Ta3Ni2Ga in P2/m
functional: r²SCAN
remark: the magnetic order is undecided
maximum local moment m_max: 0.29 μB
spontaneous magnetization: 0.03 T
absolute spin polarisation at the Fermi level: 1 %

trigonal TlOsO3 in P-31c
functional: r²SCAN
maximum local moment m_max: 1.15 μB
spontaneous magnetization: 0.00 T

trigonal CdSb4Te4 in P-3m1
functional: r²SCAN+rVV10
cell volume per atom: 31.9 A^3/atom

bowieite (rhodium(III) sulfide)
functional: r²SCAN
net spin moment: 0.00 μB/atom

orthorhombic MgNi3P2 in Amm2
functional: r²SCAN
cell volume per atom: 13.2 A^3/atom

orthorhombic Sr2PdPt in Amm2
functional: r²SCAN+rVV10
formation enthalpy: -0.71 eV per atom

Cd4TlBiAs4 in P2/m
functional: r²SCAN
cell volume per atom: 25.6 A^3/atom

L12 NbRh3
functional: r²SCAN
net spin moment: 0.00 μB/atom

elpasolite Rb2KScF6 in Fm-3m
functional: r²SCAN
bulk modulus K: 39 GPa

Ag5Au3Si2 in Pmma
functional: r²SCAN
net spin moment: 0.00 μB/atom

monoclinic Na2Ni3TiO6 in C2/m
functional: r²SCAN
maximum local moment m_max: 1.60 μB
spontaneous magnetization: 0.00 T
energy change from FM to the most stable non-FM ordering: -53 meV per magnetic atom

triclinic Ag4RuO5 in P-1
functional: r²SCAN
calculated energy band gap: 0.18 eV